* La4As2O4S5 (space group P1), mobile electrons: r2SCAN+SOC highest power factor over relaxation time (300 K) 11 ×10¹⁰ W/(m K² s), highest power factor over relaxation time (600 K) 16 ×10¹⁰ W/(m K² s), highest power factor over relaxation time (900 K) 18 ×10¹⁰ W/(m K² s)
* Na2BeB2O5 (space group C2/c), mobile electrons: r2SCAN+SOC highest power factor over relaxation time (300 K) 3.2 ×10¹⁰ W/(m K² s), highest power factor over relaxation time (600 K) 8.8 ×10¹⁰ W/(m K² s), highest power factor over relaxation time (900 K) 16 ×10¹⁰ W/(m K² s)